MgCd<sub>2</sub>S<sub>3</sub> (magnesium cadmium sulfide) (#156), -2% biaxial strain in the (0001) plane by HSE06 → calculated energy band gap 2.5 eV
intermetallic TiRhAl<sub>5</sub> (#123) by OFR2 → N(E) within ~0.2 eV of E<sub>F</sub> 0.372 states/eV per atom
intermetallic SrZn<sub>3</sub>Al<sub>4</sub> (#123) by LDA → formation energy from the elements -0.2 eV per atom
YAu5 (F-43m) by r2SCAN → bulk modulus K 133 GPa
NiAl2 (I4/mcm) by HISS → volume per atom 14 Å³/atom
Ru3ZrSi2 (P-3m1) by SCAN+rVV10 → formation energy from the elements -0.8 eV per atom
Ag2CuAl (Pmmm) by MACE-MPA-0 (machine-learned potential) → lowest zone-center optical phonon frequency (negative if imaginary) 65.68 1/cm
ScSe (P63mc) by SevenNet-0 (machine-learned potential) (remark: doubtful: it relaxed to a cell whose proportions differ from the given one's by over 8%) → structural energy difference relative to the P63/mmc form 374.2 meV per atom
Rb2MgCl2Br2 (I4/mmm) by MACE-MPA-0 (machine-learned potential) → Hill-averaged shear modulus G<sub>H</sub> 8.71 GPa, Young's modulus E in the Hill approximation 22.52 GPa, C<sub>11</sub> 35.20 GPa, C<sub>12</sub> 12.13 GPa, C<sub>13</sub> 10.17 GPa, C<sub>33</sub> 28.79 GPa
Ba<sub>2</sub>Ga<sub>2</sub>TaNbO<sub>10</sub> (#2) by HSE06 → calculated energy band gap 4.7 eV
AuGaO2 (P63/mmc) by HSE06 → calculated direct gap E<sub>g</sub>,dir 2.683 eV
GeSi<sub>3</sub> (#115), +4.5% shear strain between [100] and [001] by MN15 → calculated energy band gap 1.8 eV
ScPd<sub>2</sub>Sb (scandium palladium antimonide) (#139) by HSE06 → N(E) within ~0.2 eV of E<sub>F</sub> 0.132 states/eV per atom
intermetallic MgZrAuAg (#216) by HSE06 → calculated energy band gap 0.0 eV
TiMo2SiC4 (P3m1) by SevenNet-l3i5 (machine-learned potential) (remark: doubtful: it relaxed to a cell whose proportions differ from the given one's by over 8%) → lowest zone-center optical phonon frequency (negative if imaginary) 84.32 1/cm
LaZrTaO6 (P42nm) by SevenNet-l3i5 (machine-learned potential) → C<sub>44</sub> 44.88 GPa, Poisson's ratio ν<sub>H</sub> in the Hill approximation 0.338, polycrystalline P-wave velocity 6.280 km s⁻¹, v<sub>t</sub> (polycrystal) 3.106 km s⁻¹, θ<sub>D</sub> from elastic constants 428.2 K
MgZnSi (magnesium zinc silicide) (#189) by revTPSS → formation energy from the elements 0.0 eV per atom
Zr2Pd2AlSb (I-42d) by HSE06 → calculated energy band gap 0.8 eV
Al<sub>3</sub>NPAs (#44), +0.5% uniaxial strain along [010] by PBEsol → volume per atom 17 Å³/atom
intermetallic PtIr<sub>2</sub>Cu (#123) by PET-OMat-S (machine-learned potential) → Hill-averaged shear modulus G<sub>H</sub> 107.5 GPa, Young's modulus E in the Hill approximation 281.2 GPa, C<sub>11</sub> 402.3 GPa, C<sub>12</sub> 171.6 GPa, C<sub>13</sub> 198.1 GPa, C<sub>33</sub> 279.7 GPa
TiMnIrSn (F-43m) by MACE-MPA-0 (machine-learned potential) → bulk modulus K 142 GPa
orthorhombic germanium(II) sulfide (#62), +0.8% uniaxial strain along [001] by rVV10 → lowest zone-center optical phonon frequency (negative if imaginary) 41.78 1/cm
Pb<sub>2</sub>CdS<sub>3</sub> (lead cadmium sulfide) (#63) by TPSSh → calculated energy band gap 1.1 eV
VGaF3 (Pm-3m) by TPSSh → magnetic moment per atom 0.0 μB/atom
Tl<sub>2</sub>LiIrCl<sub>6</sub> (thallium lithium iridium chloride) (#87) by r2SCAN → bulk modulus K 30 GPa
Al<sub>6</sub>P<sub>5</sub>As (#115), +1.6% uniaxial strain along [001], other dimensions held by PBEsol → ΔE vs. the undeformed cell 1.971 meV per atom, σ (uniaxial, tension positive) 1.957 GPa
NaMoTl<sub>2</sub>F<sub>6</sub> (sodium molybdenum thallium fluoride) (#225) by HSE06 → formation energy from the elements -2.4 eV per atom
Nb3Fe2Pd (P4/mmm) by MS2 → N(E) within ~0.4 eV of E<sub>F</sub> 0.865 states/eV per atom, near-E<sub>F</sub> spin polarization 32.27 %, highest spin moment of any atom 1.394 μB
Ca<sub>2</sub>IrInN (calcium iridium indium nitride) (#123) by HSE06 → formation energy from the elements -0.5 eV per atom
intermetallic Ca<sub>2</sub>CuNi<sub>2</sub> (#71) by r2SCAN → room-temperature resistivity 15 uOhm cm
magnesium germanium nitride (#160), +1% biaxial strain in the (10-10) plane by PET-OMat-S (machine-learned potential) → volume per atom 12 Å³/atom
Y4AlGaSi4 (C2/m) by HSE06 → formation energy from the elements -0.8 eV per atom